We ran GGA-PBEsol on neutral interstitial nitrogen (N_i) in Au2P3 in C2/m (supercell size: 30 atoms, chemical potential limit: Au-rich) and found that its ΔE_f is 1.47 eV. When ordered Zr0.5Ti0.5O2 (001) in P2/c (12.7 Å thick film) is calculated with GGA-PBEsol, the average nearest-neighbor distance is 1.936 Å, the distance between the top and bottom atomic planes of the slab is 11.19 Å and the minimum distance between any two atoms is 1.807 Å. When ordered Mg0.5Zn0.5Se (11-20) in R3m (4.0 Å thick film) is calculated with LDA, the CBM depth below vacuum is 3.60 eV. When a (001) thin film of tin (thickness of about 9 Å, with substitution of the outermost Sn by As) is calculated with GGA-PBEsol, the average nearest-neighbor distance is 2.848 Å, the z_max − z_min of the atomic positions is 6.151 Å and the d_NN between a substituted site and the rest of the film is 2.665 Å. When Pb substituting for In (next to 4 Sb) in In3PSb2 in P3m1 (1 in 12) is calculated with PET-OMAD-S (machine-learned potential), the substitution energy is 0.72 eV. When the (010) surface of monoclinic NaOH in P21/m (8.4 Å film) is calculated with GGA-PBEsol, the surface energy σ is 0.42 J/m2. When Ge2N2O in Cm is calculated with PBE0, the computed largest eigenvalue gap in the neighborhood of the Fermi level is 4.717 eV and the computed electronic gap between occupied and empty levels is 4.717 eV. We ran LDA on barium incorporated on the strontium sublattice (Ba_Sr) in Sr2LaFeO6 in R-3 (substituted fraction x = 1/6) (remark: doubtful: it includes the strain energy of another functional's geometry) and found that its substitution energy is 0.05 eV. We ran RPBE on Te2MoO9 in Cmmm and found that its computed band gap is 0.00 eV. When cobalt incorporated on the nickel sublattice (Co_Ni) in O1-nickel dioxide (1-in-9 doping, with -0.5% equibiaxial strain parallel to (0001)) is calculated with PBE+D3(BJ), the substitution energy is -0.48 eV. We ran RPBE on VCr2O6 (001) in P42/mnm (8.6 Å thick film) (remark: doubtful: it includes the strain energy of another functional's geometry) and found that its surface energy σ is 1.02 J/m2. We ran GGA-PBE on MoRu (11-20) in P-6m2 (8.3 Å thick film) and found that its density of states within about 0.2 eV of the Fermi energy is 1.016 states/eV per atom.